DFT results

r2SCAN+rVV10 predicts that HO$_{2}$ adsorbed on silanol-terminated α-cristobalite SiO$_{2}$(101), 4.9 single (non-geminal) silanols per nm² (coverage 0.61 per nm², intact) has a net Bader charge on the adsorbate of -0.02 e, a vacuum level shift on adsorption of 0.04 eV and a magnitude of the adsorbate's Hirshfeld spin moment of 0.98 μB.
rev-vdW-DF2 gives CH3CCHC(CH)O adsorbed on Mo(321) a net Bader charge on the adsorbate of -2.17 e, a work function change on adsorption (one adsorbate per 1.11 nm²) of -0.29 eV and a highest harmonic wavenumber of the adsorbate of 2969 cm-1.
rev-vdW-DF2 gives SiH$_{2}$N(CH$_{3}$)$_{2}$ on Si-terminated C54-TiSi$_{2}$(111) a net Bader charge on the adsorbate of -0.44 e, a work function change on adsorption (one adsorbate per 1.36 nm²) of -0.54 eV and a highest harmonic wavenumber of the adsorbate of 3021 cm-1.
r2SCAN+rVV10 predicts that acetic acid adsorbed on bare cubic TaN(100), distorted (coverage 0.65 per nm², intact) (remark: the thin slab distorts; the surface is metastable, as it has a lower form; at best metastable, as a reacted form is lower in r2SCAN+rVV10) has a net Bader charge on the adsorbate of -0.38 e and a work function change on adsorption of -0.17 eV.
r2SCAN+rVV10 predicts that SiH4 adsorbed on bare GaN(10-10) (coverage 1.01 per nm², intact) (remark: at best metastable, as a reacted form is lower in r2SCAN+rVV10) has a net Bader charge on the adsorbate of 0.03 e and a vacuum level shift on adsorption of -0.32 eV.
rev-vdW-DF2 gives SiICH3 adsorbed on Si-terminated tetragonal WSi2(112) a net Bader charge on the adsorbate of 0.08 e, a work function change on adsorption (one adsorbate per 1.24 nm²) of 0.00 eV and a highest harmonic wavenumber of the adsorbate of 3027 cm-1.
r2SCAN+rVV10 predicts that atomic Cl on β-Si$_{3}$N$_{4}$(0001) with NH$_{2}$ and NH groups at 6.0 and 6.0 per nm² respectively (coverage 0.67 per nm²) (remark: a self-trapped state could be lower; the gap nearly closes, so it's sensitive to the cell and method) has a net Bader charge on the adsorbate of -0.78 e, a vacuum level shift on adsorption of 1.54 eV and a magnitude of the adsorbate's Hirshfeld spin moment of 0.01 μB.
r2SCAN+rVV10 gives PO(OMe)3 adsorbed on bare Cu(111) (coverage 1.14 per nm², intact) a net Bader charge on the adsorbate of -0.03 e and a work function change on adsorption of -1.45 eV.
rev-vdW-DF2 gives atomic O adsorbed on Ru(0001) precovered with 0.6 cymene per nm² (1.59 nm² cell, cymene: p-cymene) a net Bader charge on the adsorbate of -0.88 e, a work function change on adsorption of 0.02 eV and a highest harmonic wavenumber of the adsorbate of 469 cm-1.
r2SCAN+rVV10 predicts that GeH4 adsorbed on Si(100)-(2×1), with one F on each dimer atom (coverage 0.85 per nm², intact) has a net Bader charge on the adsorbate of 0.04 e and a vacuum level shift on adsorption of -0.12 eV.
rev-vdW-DF2 predicts that Ti(CH3C(CH3)O) adsorbed on Al-terminated γ-TiAl(110) has a net Bader charge on the adsorbate of -0.55 e, a work function change on adsorption (one adsorbate per 1.37 nm²) of -0.44 eV and a highest harmonic wavenumber of the adsorbate of 3020 cm-1.
rev-vdW-DF2 gives SiCl$_{2}$SiCl$_{3}$ on the Ni/Si-terminated (111) surface of NiSi a net Bader charge on the adsorbate of -0.26 e, a work function change on adsorption (one adsorbate per 1.16 nm²) of 0.29 eV and a highest harmonic wavenumber of the adsorbate of 569 cm-1.
r2SCAN+rVV10 predicts that SiMe3F adsorbed on amorphous Al2O3 with 7.2 OH per nm² (coverage 0.90 per nm², intact) (remark: one small patch, and a learned potential made the glass; the surface is metastable, as it has a lower form) has a net Bader charge on the adsorbate of -0.02 e and a vacuum level shift on adsorption of -0.74 eV.
rev-vdW-DF2 predicts that RhO(cod) adsorbed on Rh(111) (cod: 1,5-cyclooctadiene) has a net Bader charge on the adsorbate of -0.28 e, a work function change on adsorption (one adsorbate per 1.57 nm²) of -0.95 eV and a highest harmonic wavenumber of the adsorbate of 3038 cm-1.
rev-vdW-DF2 gives c-C(CH$_{3}$)CH$_{2}$CH$_{2}$CHCH/Ir(111) a net Bader charge on the adsorbate of -0.02 e, a work function change on adsorption (one adsorbate per 1.03 nm²) of -1.13 eV and a highest harmonic wavenumber of the adsorbate of 3006 cm-1.
r2SCAN+rVV10 predicts that RuCp2 adsorbed on a free monolayer of MoS2, with one top S in 16 missing (coverage 0.72 per nm², intact) (remark: the gap nearly closes, so it's sensitive to the cell and method) has a net Bader charge on the adsorbate of 0.01 e and a vacuum level shift on adsorption of -0.22 eV.